Formula  Theory  Remark  Result
decomposition of surface-bound CN into carbon and N adatoms on Pt(111)  rev-vdW-DF2  the saddle has no imaginary mode on a rigid slab; a much lower path may exist  C-N distance in the transition state (breaking bond) 1.68 Å; net Bader charge on the adsorbate in the transition state -0.79 e; zero-point correction to the forward barrier -0.03 eV
the reaction CH2NH* → CH2* + NH* on Al/Cu-terminated η2-CuAl(001) (axes b < c < a)  rev-vdW-DF2  -  C-N distance in the transition state (breaking bond) 2.51 Å; magnitude of the transition state's imaginary frequency (rigid slab) 283 cm-1; net Bader charge on the adsorbate in the transition state -2.10 e; zero-point correction to the forward barrier -0.16 eV
surface reaction CH3NH2_ads → CH3_ads + NH2_ads at the Al/Ru-terminated (110) surface of RuAl  rev-vdW-DF2  -  C-N distance in the transition state (breaking bond) 1.94 Å; magnitude of the transition state's imaginary frequency (rigid slab) 663 cm-1; net Bader charge on the adsorbate in the transition state -0.34 e; zero-point correction to the forward barrier -0.18 eV